DFT results

[r2SCAN+rVV10] C10H16N2O3S4 [C2/c]: electrons per atom (filled shells, N 2p) = 2.9, band centre from the valence band top (filled shells, N 2p) = -7.22 eV, electrons per atom (filled shells, S 3p) = 4.1, band centre from the valence band top (filled shells, S 3p) = -2.80 eV
[DFT (r2SCAN)] AuPdSnY [F-43m]: electrons per atom (filled shells, Sn 5s) = 1.4, band centre from the Fermi level (filled shells, Sn 5s) = -7.82 eV, electrons per atom (filled shells, Sn 5p) = 3.0, band centre from the Fermi level (filled shells, Sn 5p) = -3.27 eV
[DFT (r2SCAN)] Mn3Rh4Sb [I4/mmm]: electrons per atom (filled shells, Sb 5p) = 3.3, band centre from the Fermi level (filled shells, Sb 5p) = -5.25 eV
[r2SCAN+rVV10] AuHg2InS4 [I-42m]: electrons per atom (filled shells, In 5p) = 1.5, electrons per atom (filled shells, S 3p) = 4.8, band centre from the Fermi level (filled shells, S 3p) = -3.46 eV
[DFT (r2SCAN)] BiO8Sc2Ta [Cmmm]: electrons per atom (filled shells, Bi 6s) = 1.0, band centre from the valence band top (filled shells, Bi 6s) = -9.08 eV, electrons per atom (filled shells, Bi 6p) = 1.0, band centre from the valence band top (filled shells, Bi 6p) = -4.48 eV, electrons per atom (filled shells, Sc 3d) = 1.1, band centre from the valence band top (filled shells, Sc 3d) = -2.79 eV
[r2SCAN+rVV10] CsH4K3 [I4/mmm]: electrons per atom (filled shells, Cs 5p) = 6.0, band centre from the valence band top (filled shells, Cs 5p) = -7.94 eV, electrons per atom (filled shells, K 3p) = 6.0, band centre from the valence band top (filled shells, K 3p) = -13.48 eV, electrons per atom (filled shells, H 1s) = 1.6, band centre from the valence band top (filled shells, H 1s) = -0.69 eV
[DFT (r2SCAN)] Ba4O6Zr [R-3c]: electrons per atom (filled shells, Ba 5p) = 5.9, band centre from the valence band top (filled shells, Ba 5p) = -10.92 eV, electrons per atom (filled shells, Zr 4d) = 1.9, band centre from the valence band top (filled shells, Zr 4d) = -2.22 eV, electrons per atom (filled shells, O 2p) = 5.3, band centre from the valence band top (filled shells, O 2p) = -1.26 eV
[DFT (r2SCAN)] AuCu2Ga [Pmmn]: electrons per atom (filled shells, Ga 4p) = 2.7, band centre from the Fermi level (filled shells, Ga 4p) = -4.14 eV
[r2SCAN+rVV10] CdCl2·H2O [Cmcm]: electrons per atom (filled shells, Cd 4d) = 10, band centre from the valence band top (filled shells, Cd 4d) = -6.77 eV, electrons per atom (filled shells, O 2p) = 5.1, band centre from the valence band top (filled shells, O 2p) = -5.09 eV, electrons per atom (filled shells, H 1s) = 0.3, band centre from the valence band top (filled shells, H 1s) = -7.54 eV
[r2SCAN+rVV10] PRbSe4Tl [P21/m]: electrons per atom (filled shells, Rb 4p) = 6.0, band centre from the Fermi level (filled shells, Rb 4p) = -10.00 eV, electrons per atom (filled shells, Tl 6s) = 1.9, band centre from the Fermi level (filled shells, Tl 6s) = -4.22 eV, electrons per atom (filled shells, Tl 6p) = 1.0, electrons per atom (filled shells, P 3p) = 3.0
[r2SCAN+rVV10] Bi2SbTe3 [P-3m1]: electrons per atom (filled shells, Bi 6s) = 1.9, band centre from the Fermi level (filled shells, Bi 6s) = -11.07 eV, electrons per atom (filled shells, Bi 6p) = 2.9, band centre from the Fermi level (filled shells, Bi 6p) = -3.22 eV, electrons per atom (filled shells, Sb 5s) = 1.9, band centre from the Fermi level (filled shells, Sb 5s) = -9.36 eV
[DFT (r2SCAN)] Al2SrZn3 [Cmcm]: electrons per atom (filled shells, Zn 3d) = 10, band centre from the Fermi level (filled shells, Zn 3d) = -8.00 eV, electrons per atom (filled shells, Al 3p) = 3.2, band centre from the Fermi level (filled shells, Al 3p) = -3.60 eV
[DFT (r2SCAN)] Ru3Si2Th [P6/mmm]: electrons per atom (filled shells, Th 6d) = 2.6, band centre from the Fermi level (filled shells, Th 6d) = -2.60 eV, electrons per atom (filled shells, Th 5f) = 0.6, band centre from the Fermi level (filled shells, Th 5f) = -1.67 eV, electrons per atom (filled shells, Ru 4d) = 7.5, band centre from the Fermi level (filled shells, Ru 4d) = -2.45 eV
[DFT (r2SCAN)] MgBeSi2As4 [I-4]: electrons per atom (filled shells, Si 3p) = 2.4, electrons per atom (filled shells, As 4s) = 1.5, band centre from the valence band top (filled shells, As 4s) = -10.79 eV, electrons per atom (filled shells, As 4p) = 3.9, band centre from the valence band top (filled shells, As 4p) = -2.68 eV
[r2SCAN+rVV10] Br6InKTl2 [R-3]: electrons per atom (filled shells, K 3p) = 6.0, band centre from the valence band top (filled shells, K 3p) = -12.17 eV, electrons per atom (filled shells, Tl 6s) = 2.0, band centre from the valence band top (filled shells, Tl 6s) = -3.26 eV, electrons per atom (filled shells, Tl 6p) = 0.7, electrons per atom (filled shells, In 5s) = 0.9
[DFT (r2SCAN)] AlCdLa3S7 [P63]: electrons per atom (filled shells, La 5d) = 1.7, electrons per atom (filled shells, La 4f) = 0.2, band centre from the valence band top (filled shells, La 4f) = -1.30 eV, electrons per atom (filled shells, Cd 4d) = 10, band centre from the valence band top (filled shells, Cd 4d) = -7.89 eV, electrons per atom (filled shells, Al 3p) = 1.6
[DFT (r2SCAN)] NbTaTi4 [P-1]: electrons per atom (filled shells, Ti 3d) = 2.9, band centre from the Fermi level (filled shells, Ti 3d) = -1.19 eV, electrons per atom (filled shells, Ta 5d) = 4.2, band centre from the Fermi level (filled shells, Ta 5d) = -1.59 eV, electrons per atom (filled shells, Nb 4d) = 4.5, band centre from the Fermi level (filled shells, Nb 4d) = -1.52 eV
[r2SCAN+rVV10] Rb3Mg2USe6 [C2/m]: electrons per atom (filled shells, Rb 4p) = 6.0, band centre from the valence band top (filled shells, Rb 4p) = -10.62 eV, electrons per atom (filled shells, U 6d) = 2.6, electrons per atom (filled shells, U 5f) = 2.8, band centre from the valence band top (filled shells, U 5f) = -0.53 eV, electrons per atom (filled shells, Se 4p) = 4.9
[DFT (r2SCAN)] La2Ag2O2SeS [P4mm]: electrons per atom (filled shells, O 2p) = 4.7, band centre from the valence band top (filled shells, O 2p) = -2.88 eV, electrons per atom (filled shells, Se 4p) = 4.8, band centre from the valence band top (filled shells, Se 4p) = -2.24 eV, electrons per atom (filled shells, S 3p) = 4.9, band centre from the valence band top (filled shells, S 3p) = -2.54 eV
[r2SCAN+rVV10] C22H20CdN6O10 [P-1]: electrons per atom (filled shells, N 2p) = 3.6, band centre from the valence band top (filled shells, N 2p) = -4.93 eV, electrons per atom (filled shells, H 1s) = 0.6, band centre from the valence band top (filled shells, H 1s) = -6.69 eV
[r2SCAN+U] AgF8Fe2 [C2/m]: electrons per atom (filled shells, Ag 4d) = 9.3, band centre from the valence band top (filled shells, Ag 4d) = -1.97 eV, electrons per atom (filled shells, Fe 3d) = 5.5, band centre from the valence band top (filled shells, Fe 3d) = -5.76 eV, electrons per atom (filled shells, F 2p) = 5.7, band centre from the valence band top (filled shells, F 2p) = -2.91 eV
[DFT (r2SCAN)] GaHf2N [R3m]: electrons per atom (filled shells, Hf 5d) = 2.7, band centre from the Fermi level (filled shells, Hf 5d) = -3.04 eV, electrons per atom (filled shells, Ga 4s) = 1.1, band centre from the Fermi level (filled shells, Ga 4s) = -6.31 eV, electrons per atom (filled shells, Ga 4p) = 2.2, band centre from the Fermi level (filled shells, Ga 4p) = -2.71 eV
[DFT (r2SCAN)] AuBi2Rh2 [P4/mbm]: electrons per atom (filled shells, Rh 4d) = 8.5, band centre from the Fermi level (filled shells, Rh 4d) = -2.23 eV, electrons per atom (filled shells, Au 5d) = 9.7, band centre from the Fermi level (filled shells, Au 5d) = -4.17 eV, electrons per atom (filled shells, Bi 6s) = 1.8, band centre from the Fermi level (filled shells, Bi 6s) = -11.31 eV
[r2SCAN+U] CrLaMgO6Sn [Pc]: electrons per atom (filled shells, Sn 5s) = 0.6, band centre from the valence band top (filled shells, Sn 5s) = -7.43 eV, electrons per atom (filled shells, Sn 5p) = 0.9, band centre from the valence band top (filled shells, Sn 5p) = -4.80 eV, electrons per atom (filled shells, O 2p) = 5.0, band centre from the valence band top (filled shells, O 2p) = -3.00 eV
[DFT (r2SCAN)] FeNi3 [I4/mmm]: electrons per atom (filled shells, Fe 3d) = 6.6, band centre from the Fermi level (filled shells, Fe 3d) = -3.53 eV, electrons per atom (filled shells, Ni 3d) = 8.8, band centre from the Fermi level (filled shells, Ni 3d) = -2.36 eV
[DFT (r2SCAN)] CrPd2Pt5 [I4/mmm]: electrons per atom (filled shells, Cr 3d) = 4.8, band centre from the Fermi level (filled shells, Cr 3d) = -2.23 eV, electrons per atom (filled shells, Pd 4d) = 9.3, band centre from the Fermi level (filled shells, Pd 4d) = -2.68 eV, electrons per atom (filled shells, Pt 5d) = 8.9, band centre from the Fermi level (filled shells, Pt 5d) = -3.52 eV
[DFT (r2SCAN)] HfLa2O5 [Pnma]: electrons per atom (filled shells, O 2p) = 4.8, band centre from the valence band top (filled shells, O 2p) = -1.48 eV
[DFT (r2SCAN)] Ir8PdZnB6 [Pmmm]: electrons per atom (filled shells, Ir 5d) = 7.9, band centre from the Fermi level (filled shells, Ir 5d) = -3.90 eV, electrons per atom (filled shells, Pd 4d) = 9.3, band centre from the Fermi level (filled shells, Pd 4d) = -2.73 eV, electrons per atom (filled shells, Zn 3d) = 10, band centre from the Fermi level (filled shells, Zn 3d) = -7.59 eV
[r2SCAN+U] Zn2Mn(PO4)2 [P21/c]: electrons per atom (filled shells, O 2p) = 5.2, band centre from the valence band top (filled shells, O 2p) = -4.20 eV
[DFT (r2SCAN)] Y2AuSn3 [Fmmm]: electrons per atom (filled shells, Y 4d) = 2.1, band centre from the Fermi level (filled shells, Y 4d) = -2.23 eV, electrons per atom (filled shells, Au 5d) = 9.6, band centre from the Fermi level (filled shells, Au 5d) = -5.33 eV, electrons per atom (filled shells, Sn 5s) = 1.3, band centre from the Fermi level (filled shells, Sn 5s) = -8.19 eV
[DFT (r2SCAN)] Au9PdPt2 [P4/mmm]: electrons per atom (filled shells, Pd 4d) = 9.5, band centre from the Fermi level (filled shells, Pd 4d) = -2.00 eV, electrons per atom (filled shells, Pt 5d) = 9.3, band centre from the Fermi level (filled shells, Pt 5d) = -2.21 eV, electrons per atom (filled shells, Au 5d) = 9.7, band centre from the Fermi level (filled shells, Au 5d) = -4.08 eV
[DFT (r2SCAN)] PdPtSn2Ti2 [Pm]: electrons per atom (filled shells, Sn 5s) = 1.4, band centre from the valence band top (filled shells, Sn 5s) = -7.63 eV, electrons per atom (filled shells, Sn 5p) = 3.1, band centre from the valence band top (filled shells, Sn 5p) = -2.71 eV